formula	space group	theory	remark	K/G	longitudinal wave velocity [km s⁻¹]	transverse acoustic velocity [km s⁻¹]	mean sound velocity vm [km s⁻¹]	Debye temp. [K]	theoretical minimum κL [W m-1 K-1]
TiAuAl	#194	r2SCAN meta-GGA	metallic, and in good metals electrons carry most of the heat	2.19	4.90	2.61	2.92	342	0.87
Sr4AgTi3O12	#229	r2SCAN meta-GGA	metallic, and in good metals electrons carry most of the heat	1.90	7.35	4.09	4.55	589	1.6
PtBi2Se	#166	r²SCAN+rVV10	metallic, and in good metals electrons carry most of the heat	3.75	3.16	1.40	1.58	161	0.39
Na8TiP4	#227	r2SCAN meta-GGA	-	1.76	5.20	2.96	3.29	344	0.76